DFT results

[PBEsol] MnAl3 (I4/mmm), Zn substituting for Al (site 1 of 2), 1 in 27: lattice parameter a = 3.746 Å, c-axis length = 7.812 Å, ⟨dNN⟩ (dopant site, 12-fold coordination) = 2.681 Å, volumetric strain based on volume per atom = -0.420 %
[PET-MAD-S 1.6 (machine-learned potential)] Nb2PdSi2 (P4/mbm, #127): polycrystalline shear modulus in the Voigt-Reuss-Hill approximation = 87.57 GPa, Hill-averaged Young's modulus = 229.2 GPa, C11 = 284.5 GPa, C12 = 161.2 GPa, C13 = 158.8 GPa, C33 = 268.3 GPa
[r2SCAN] TaCo6Al5 (Cmmm), (010) surface, 18.3 Å film: calculated VBM–CBM gap = 0.00 eV
[HSE06] CaGeO3 perovskite (Pnma), As substituting for O (5-fold site), 1 in 24: calculated largest gap near EF = 1.964 eV, calculated energy gap between occupied and unoccupied states = 1.964 eV, net spin magnetisation per cell = 1 μ_B, largest on-site spin moment = 0.380 μ_B
[BEEF-vdW] Cu2Zn3 (Fdd2), (100) surface, 8.7 Å film (remark: doubtful: it includes the strain energy of another functional's geometry): specific surface energy = 0.77 J/m2
[RS-DDH] Fr2GeAs2 (C2/c, #15), neutral Ge self-interstitial, 30-atom simulation cell: calculated largest gap near EF = 1.228 eV, calculated energy gap between occupied and unoccupied states = 1.228 eV
[rev-vdW-DF2] Ti4AgC3 (P63/mmc, #194) (remark: doubtful: it includes the strain energy of another functional's geometry): formation energy per atom = -0.75 eV/atom
[PET-MAD-S 1.6 (machine-learned potential)] Ta3Sn (Pm-3n), La substituting for Ta, 1 in 24: substitutional energy = 1.88 eV
[HSE06] wurtzite InN (P63mc), As substituting for In, 1 in 24: substitutional energy = 2.06 eV
[PET-OMAD-S (machine-learned potential)] HfSi3Ge3C7 (Cm): formation energy per atom = 0.10 eV/atom
[LDA] MgZrSb, (100) thin film, about 11 Å thick, orientation given in the ordered crystal's axes, with indium in place of the outermost magnesium: DOS within ~0.2 eV of EF = 0.577 states/eV per atom
[AM05] Hf2Ge (I4/mcm, #140), Al incorporated on the Ge sublattice, 1 of 8 replaced (remark: doubtful: it includes the strain energy of another functional's geometry): substitutional energy = 1.21 eV